DFT results

formula  symmetry  system  theory  result
HfS2 (001)  P21/m  S termination above Hf, from the bulk band edges  r2SCAN meta-GGA  conduction band minimum below the vacuum level 5.4 eV
byströmite (MgSb2O6)  -  (101)-oriented surface, a half layer of O termination above a half layer of Mg, a half layer of O and O, from the bulk band edges  r2SCAN meta-GGA  E_vac − E_VBM 7.7 eV